Simulation summary

tetragonal Y$_4$ScP$_5$ (I4/m), neutral interstitial phosphorus, 30-atom cell by DFT-PBEsol → density of states N(E) averaged over approximately E$_F$ ± 0.4 eV 0.207 states/eV per atom
rhombohedral Ta$_2$Ti$_3$C$_5$ (R$\bar{3}$m), germanium incorporated on the carbon sublattice (next to 6 Ti), 1 in 20 by BEEF-vdW → density of states N(E) averaged over approximately E$_F$ ± 0.4 eV 0.302 states/eV per atom
orthorhombic SnSTe (Imma), neutral missing tin atom (6-fold site), 36-atom cell by r2SCAN+rVV10 → density of states N(E) averaged over approximately E$_F$ ± 0.4 eV 0.193 states/eV per atom
orthorhombic TiCo$_2$B$_4$ (Immm), neutral missing cobalt atom, 35-atom cell by DFT-PBEsol → density of states N(E) averaged over approximately E$_F$ ± 0.4 eV 0.461 states/eV per atom
monoclinic MgRuPb$_2$O$_6$ (C2/m), gallium incorporated on the lead sublattice, 1 in 6 by r2SCAN+rVV10 → density of states N(E) averaged over approximately E$_F$ ± 0.4 eV 0.179 states/eV per atom, DOS spin polarization near E$_F$ 31.42 %, net spin magnetization integrated over the cell 6.999 Bohr magnetons, maximum spin magnetic moment on a single atom 1.563 Bohr magnetons
tetragonal Sr$_2$Ir$_2$GaSi (P4mm) by vdW-DF2 → density of states N(E) averaged over approximately E$_F$ ± 0.4 eV 0.478 states/eV per atom
tetragonal ZrW$_2$CrN$_2$ (P4mm) by OFR2 (remark: doubtful) → density of states N(E) averaged over approximately E$_F$ ± 0.4 eV 0.344 states/eV per atom
hexagonal Fe$_3$Sn, platinum incorporated on the tin sublattice, 1 in 6 by MN15-L → density of states N(E) averaged over approximately E$_F$ ± 0.4 eV 0.641 states/eV per atom, DOS spin polarization near E$_F$ -54.02 %, maximum spin magnetic moment on a single atom 2.961 Bohr magnetons